Within DFT (PBEsol), TiKF₂BrCl [No. 139] is found to have an energy of mixing from KTiF2Cl2 and KTiF2Br2 in the P4/mmm structure of 4.115 meV/atom, a Poisson's ratio (Hill average) of 0.298, a longitudinal speed of sound in a polycrystal of 5.064 km/s, a transverse speed of sound in a polycrystal of 2.718 km/s and an elastic Debye temperature of 324.6 K.